Simulation summary

Ba2HfFeO6 (space group Fm-3m), neutral V_Ba, 30-site supercell, all Δμ = 0 relative to the elemental phases by HSE (remark: doubtful: it includes the strain energy of another functional's geometry) => formation energy E_f 9.4 eV
Ag2CrGaF8 (space group Cmmm), neutral F vacancy (next to 1 Ga), 24-atom cell, from the pure elements by r2SCAN+rVV10 => formation energy E_f 5.1 eV
ordered SnGe1.5Si0.5N4 (space group Imm2), neutral Si_Ge (4-fold site), 28-site supercell, all Δμ = 0 relative to the elemental phases by BEEF-vdW (remark: doubtful: it includes the strain energy of another functional's geometry) => formation energy E_f -1.9 eV
Hf2TaMoSi2 (space group Pmc2_1), neutral Mo_Hf (9-fold site), 24-site supercell, all Δμ = 0 relative to the elemental phases by MS-B86bl (remark: doubtful: it includes the strain energy of another functional's geometry) => formation energy E_f 1.8 eV
TaNb2Si2 (space group P4/mbm), neutral V_Nb, 30-site supercell, all Δμ = 0 relative to the elemental phases by DFT-LDA => formation energy E_f 2.5 eV
Si3C (space group Cmcm), neutral C vacancy, 32-atom cell, C-rich by DFT-LDA (remark: doubtful: it includes the strain energy of another functional's geometry) => formation energy E_f 0.6 eV
Sc4PtZn2Ga (space group R-3m), neutral Zn_Sc (8-fold site), 32-site supercell, all Δμ = 0 relative to the elemental phases by PET-OMAD-S (machine-learned potential) => formation energy E_f 1.0 eV
ordered In0.8Al0.2N (space group Cm), neutral V_N (site 4 of 5), 30-site supercell, all Δμ = 0 relative to the elemental phases by PBEsol+D3 (remark: doubtful: it includes the strain energy of another functional's geometry) => formation energy E_f 1.9 eV
Ca2HfPt4Ga3 (space group P-4m2), neutral Hf-on-Pt antisite (site 1 of 3), 30-atom cell, from the pure elements by r2SCAN+SOC (remark: doubtful: it includes the strain energy of another functional's geometry) => formation energy E_f 1.7 eV
ordered Ag3In0.25Al0.75 (space group P4/mmm), neutral V_Ag (site 2 of 5), 32-site supercell, all Δμ = 0 relative to the elemental phases by HSE (remark: doubtful: it includes the strain energy of another functional's geometry) => formation energy E_f 0.8 eV
Rh3CuAl2 (space group P4/mmm), neutral Cu_Rh (8-fold site), 24-site supercell, all Δμ = 0 relative to the elemental phases by r²SCAN => formation energy E_f 0.5 eV
ordered Ge0.5Si4.5C (space group Pmm2), neutral V_Si (site 6 of 9), 48-site supercell, all Δμ = 0 relative to the elemental phases by MACE-MPA-0 (machine-learned potential) (remark: doubtful: it relaxed to a cell whose proportions differ from the given one's by over 8%) => formation energy E_f 0.9 eV
La5Ru2Au (space group Fmmm), neutral Au_Ru, 32-site supercell, all Δμ = 0 relative to the elemental phases by HSE (remark: doubtful: it includes the strain energy of another functional's geometry) => formation energy E_f -0.5 eV
Y4Ir7Ge6 (space group Im-3m), neutral Y_Ir (4-fold site), 34-site supercell, all Δμ = 0 relative to the elemental phases by GGA-PBEsol => formation energy E_f 2.1 eV
CaPd4Ga2Al (space group R-3m), neutral V_Ga, 32-site supercell, all Δμ = 0 relative to the elemental phases by r2SCAN-L (remark: doubtful: it includes the strain energy of another functional's geometry) => formation energy E_f 1.8 eV
Sc3Pd12Sn (space group P4/mmm), neutral Pd vacancy (site 2 of 5), 32-atom cell, from the pure elements by r²SCAN => formation energy E_f 1.1 eV
Pd8In2Bi (space group P4/mmm), neutral Bi_i, 33-site supercell, all Δμ = 0 relative to the elemental phases by MACE-MPA-0 (machine-learned potential) => formation energy E_f 0.6 eV
Fe2Hf3Si4 (space group C2/m), neutral Fe_Si (next to 1 Fe and 2 Si), 36-site supercell, all Δμ = 0 relative to the elemental phases by r²SCAN (remark: doubtful: it includes the strain energy of another functional's geometry) => formation energy E_f 0.8 eV
BaAgBi (space group P-6m2), neutral Bi vacancy, 24-atom cell, from the pure elements by r2SCAN+SOC (remark: doubtful: it includes the strain energy of another functional's geometry) => formation energy E_f 2.8 eV
Cd4Hg2Se5Te (space group Cm), neutral V_Se (site 3 of 5), 36-site supercell, all Δμ = 0 relative to the elemental phases by GGA-PBEsol => formation energy E_f 2.0 eV
La4IrPdTe2 (space group P2/m), neutral Pd_Te (site 2 of 2), 32-site supercell, all Δμ = 0 relative to the elemental phases by PET-OMat-S (machine-learned potential) => formation energy E_f 2.4 eV
Zr2TiVS8 (space group P-3m1), neutral H_i, 36-site supercell, all Δμ = 0 relative to the elemental phases by r²SCAN (remark: doubtful: it includes the strain energy of another functional's geometry) => formation energy E_f 1.3 eV
Zr2VSi2 (space group P4/mbm), neutral v_Zr, 30-site supercell, all Δμ = 0 relative to the elemental phases by PET-MAD-S 1.6 (machine-learned potential) => formation energy E_f 4.6 eV
Hf2MoPt (space group P4/mmm), neutral V_Pt, 32-site supercell, all Δμ = 0 relative to the elemental phases by GGA-PBEsol => formation energy E_f 3.1 eV
Au3AgZn4 (space group R-3m), neutral Zn vacancy (14-fold site), 32-atom cell, from the pure elements by HSE (remark: doubtful: it includes the strain energy of another functional's geometry) => formation energy E_f 0.7 eV
Ti4NbAl11 (space group P4mm), neutral V_Al (site 4 of 7), 64-site supercell, all Δμ = 0 relative to the elemental phases by HSE (remark: doubtful: it includes the strain energy of another functional's geometry) => formation energy E_f 2.6 eV
Mg2CdSn3O6 (space group Cm), neutral V_Mg (site 2 of 2), 48-site supercell, all Δμ = 0 relative to the elemental phases by r2SCAN+D3(BJ) => formation energy E_f 7.3 eV
Ca2AgCu3Sn4 (space group P-4m2), neutral V_Ca, 30-site supercell, all Δμ = 0 relative to the elemental phases by HSE (remark: doubtful: it includes the strain energy of another functional's geometry) => formation energy E_f 3.2 eV
SnAl2O4 (space group Ama2), neutral Cu_i, 42-site supercell, all Δμ = 0 relative to the elemental phases by r2SCAN+D3(BJ) => formation energy E_f 3.2 eV
Ca2Pt3Cu (space group R-3m), neutral V_Ca, 24-site supercell, all Δμ = 0 relative to the elemental phases by GGA-PBEsol => formation energy E_f 2.4 eV
CaLa2Zn (space group Immm), neutral La_Zn, 36-site supercell, all Δμ = 0 relative to the elemental phases by MACE-MPA-0 (machine-learned potential) (remark: doubtful) => formation energy E_f 1.3 eV
Sc4AsTe4 (space group C2/m), neutral V_Te (5-fold site), 27-site supercell, all Δμ = 0 relative to the elemental phases by HSE (remark: doubtful: it includes the strain energy of another functional's geometry) => formation energy E_f 3.8 eV